Simulation summary

crystal & symmetry & functional & enthalpy of mixing ΔH$_{mix}$ from the C2/m end members Bi$_8$Te$_3$Se$_3$ and Sb$_8$Te$_3$Se$_3$ [meV atom⁻¹] \\
\hline
Bi$_4$Sb$_4$Te$_3$Se$_3$ & Cm, no. 8 & DFT-LDA & 3.628 \\
BiSb$_7$Te$_3$Se$_3$ & Cm, no. 8 & GGA-PBE & 10.48 \\